First-principles data

Q: What does MACE-MPA-0+D3(BJ) (machine-learned potential) give for the (100) face of SrTcO₃ (C2/m) (t_film = 12.2 Å)?
A: The γ_surf is 0.78 J m⁻².